First-principles data

At the harmonic transition-state theory on optB88-vdW//rev-vdW-DF2 level, the dissociation of adsorbed N₂O into adsorbed NO and N on Ru(0001) (remark: the same calculation in rev-vdW-DF2 missed its lab check on barriers) shows a log10(k1/s⁻¹), forward step, T = 200 °C of 12.2, a log10(k1/s⁻¹), forward step, T = 300 °C of 12.4, a log10(k1/s⁻¹), forward step, T = 400 °C of 12.4, a log10 of the reverse rate constant in s⁻¹ at 300 °C, per site at unit coverages of -6.6 and a log10 of the reaction probability per incident gas molecule at 300 °C of 0.0.